Simulation summary

When Co1 Nb3 Ru2 Si3 [Amm2, orthorhombic] is calculated with PBEsol (remark: doubtful: the cell and its end members may not have kept one structure), the ΔH_mix relative to NbRuSi (P-62m) and NbCoSi (P-62m) is 3.168 meV/atom.